monoclinic Ga1 In2 P2 Sb1 [No. 8], indium-site tin (next to 3 P and 1 Sb), 1/12 substitution by DFT (r2SCAN) → unit-cell edge length a 13.94 Å, cell parameter along the b axis 4.254 Å, lattice parameter c 5.940 Å, average distance from the dopant site to its 4 nearest neighbors 2.641 Å, ΔV$_{atom}$/V$_{atom}$ 0.581 %
tetragonal Eu1 Zn1 [No. 123], neutral europium vacancy, Zn-rich environment, 32 atoms per supercell by SevenNet-0 (machine-learned potential) → defect formation energy 0.88 eV
double perovskite La$_{2}$CoMnO$_{6}$ (010) [No. 14], film 10.8 angstroms in thickness by PET-OMat-S (machine-learned potential) → γ$_{surf}$ 1.00 J m-2
CaScCuSe3 [P21/m], (010) surface, 7.7 Å film by DFT (r2SCAN) → ionization energy 5.17 eV
tetragonal Al5 La1 Rh1 [No. 123] by r2SCAN-L → density of states within about 0.4 eV of the Fermi energy 0.292 states/eV per atom
V2Ga3 [P-1] by PET-MAD-S 1.6 (machine-learned potential) → mean atomic volume 14.3 Å3/atom
monoclinic Hf1 N4 Ti1 Zr2 [No. 12], neutral nitrogen vacancy (next to 1 Hf, 2 Ti and 3 Zr), pure-element reservoirs, 32-atom supercell by DFT-PBEsol → defect formation energy 3.13 eV
Al3 Cu1 Ru2, (010)-oriented slab, approx. thickness: 12 Å, orientation: {110} (parent cubic basis), substitution: W for outermost Ru by DFT-PBEsol → ⟨d$_{NN}$⟩ 2.556 Å, thickness d from the bottommost to the topmost atom 11.56 Å, substituent–host NN distance in the slab 2.599 Å